Simulation summary

D023 ZrAl3 [I4/mmm], neutral C interstitial, 40-atom cell, Al-rich / DFT (PBEsol) / formation energy 1.41 eV
Zr2CSn MAX phase, neutral vacant C site, 32-atom host supercell, chemical potentials taken from the elemental phases / DFT (r2SCAN) / formation energy 3.36 eV
MoAl5 [P6_322], neutral Al on the Mo site, Mo-rich limit, 48-atom supercell / DFT (LDA) (remark: doubtful: it includes the strain energy of another functional's geometry) / formation energy 2.70 eV
Y2TaNbO8 [C2], neutral O vacancy (site 3 of 4), 24-atom cell, from the pure elements / DFT (PBEsol) / formation energy 6.44 eV